Within r2SCAN on r2SCAN+rVV10 geometries, a surface C atom (bonded to 3 Si, and to C of the adsorbate; level with the adsorbate-free surface's top heavy atom) beside reacted acetylacetone (enol) (split into C5H7O2 (on C and Si) and H (on C)) on clean hexagonal 4H-SiC(11$\bar{2}$0) (coverage 0.93 per nm²) (remark: other products may be lower) is found to have a ground-state Bader charge of C of -2.02 e and a Bader charge on C in the core-hole state, including the charge of the hole of -2.01 e. Within hybrid DFT (HSE06), Mg on In's site next to Mo on In's site in bixbyite In2O3 in Ia-3 (charge +1, spin 1/2, on the In site with 6 O at a mean 2.18 Å and the In site with 6 O at a mean 2.19 Å, about C1 symmetry, nucleus: In with 6 O at 2.10 to 2.39 Å, 3.39 Å from the atom with the most spin) (remark: rough, as it's sensitive to the k-mesh; the isotropic part lacks core polarization) is found to have a smallest-magnitude principal value of the ¹¹⁵In hyperfine tensor of 56.8 MHz, an intermediate-magnitude principal value of the ¹¹⁵In hyperfine tensor of 56.8 MHz and an A(¹¹⁵In) principal value (largest in magnitude) of 59.5 MHz. The reaction HCl(g) → HCl(surface, split or whole) on HCl/GeO$_2$(110) (rutile, 1.9 molecules nm⁻² adsorbed on the clean surface) (1.07 nm² cell) was studied in rev-vdW-DF2//r2SCAN+rVV10 (remark: not checked against measurements; sensitive to the slab's thickness), where its integral reaction energy at this coverage, averaged from zero coverage equals -1.57 eV and its avg. reaction energy, initial coverage 0.9 nm⁻², final coverage as stated equals -1.56 eV. Within DFT (r2SCAN), an extra In atom in amorphous Ta4N (relaxed from the largest voids, mean over sites) (remark: a learned potential made the glass) is found to have a q$_{Bader}$(In) at the lowest-barrier saddle point of -0.48 e, an In Bader volume in the transition state for the lowest-barrier migration hop of 20.9 Å^3, an atomic magnetic moment of In at the saddle of the minimum-barrier hop of 0 μ_B and a d$_{NN}$(In) at the saddle point of the lowest-barrier hop of 2.70 Å.